{"formula": "InGa2N2Sb", "sg": "Imm2, orthorhombic", "case": "+2% equibiaxial strain in (001)", "xc": "DFT-PBEsol", "electronic DOS in a window of about ±0.2 eV centered on the Fermi energy [states/eV per atom]": 0.203, "average of the two in-plane principal stresses (tension taken as positive) [GPa]": 2.729}
{"formula": "GeTeO4", "sg": "Cmmm, orthorhombic", "case": "at p = 15 GPa", "xc": "GW (G0W0@PBE)", "computed band-gap energy [eV]": 1.1}
{"formula": "BiGaSe2Te", "case": "2D sheet, keeping the BiSbSe2Te lattice", "xc": "DFT-PBE", "computed minimum direct band gap [eV]": 0.426}
{"formula": "ordered In0.75Ga0.25Te0.25Se0.75", "sg": "P3m1, trigonal", "case": "-3.6% [1-100] uniaxial strain, lateral dimensions fixed", "xc": "PBE+D3(BJ)", "strain energy per atom [meV/atom]": 7.661, "uniaxial stress σ (positive in tension) [GPa]": -2.343}
{"formula": "MoSSe", "sg": "P-6m2, hexagonal", "case": "P-6m2-type order, 5% pairs of dissimilar atoms", "xc": "GFN1-xTB (tight binding)", "remark": "doubtful: it relaxed to a cell whose proportions differ from the given one's by over 8%", "energy per atom referenced to the P3m1 atomic arrangement [meV/atom]": 2.665}
{"formula": "CoNi2Si6", "sg": "Immm, orthorhombic", "case": "+1% [010] uniaxial strain", "xc": "DFT (r2SCAN)", "cell length a [Å]": 3.765, "cell length b [Å]": 5.387, "unit-cell parameter c [Å]": 11.30, "density ρ [g/cc]": 4.997, "average nearest-neighbor distance [Å]": 2.303, "minimum first-shell coordination distance d_min of Co [Å]": 2.295}
{"formula": "NbP", "sg": "P63/mmc, hexagonal", "case": "starting from the NiAs-type structure", "xc": "DFT (r2SCAN)", "remark": "doubtful: it includes the strain energy of another functional's geometry", "energy relative to the I41md phase [meV/atom]": 70.15}
{"formula": "Al3PAsSb", "sg": "P3m1, trigonal", "xc": "PBE+D3", "direction-averaged hole mass mh (harmonic mean) [m₀]": 0.249}
{"formula": "Sc2O3", "sg": "C2/m", "xc": "hybrid DFT (HSE06)", "computed band-gap energy [eV]": 5.5, "lab value": "Sc2O3 (bixbyite, Ia-3): band gap 6.3 eV"}
{"formula": "Ba2SbNbTe6", "sg": "P-3m1, trigonal", "xc": "DFT-PBEsol", "cell length a [Å]": 7.539, "unit-cell parameter c [Å]": 6.800, "density ρ [g/cc]": 6.225, "average nearest-neighbor distance [Å]": 3.021, "minimum first-shell coordination distance d_min of Te [Å]": 2.816, "maximum first-shell Te–neighbour separation r_max [Å]": 2.953}
{"formula": "ordered In2.5Al0.5N2P", "sg": "Cm, monoclinic", "xc": "PET-OMat-S (machine-learned potential)", "volume [Å³ per atom]": 18}
{"formula": "HfW3Mo2N6", "sg": "C2/m, monoclinic", "case": "at p = 6 GPa", "xc": "PW91", "electronic DOS in a window of about ±0.4 eV centered on the Fermi energy [states/eV per atom]": 0.371}